First-principles data

compound	space group	theory	bulk modulus B_0 [GPa]
Mo2W4HfTa	P-4m2	GGA-PBEsol	265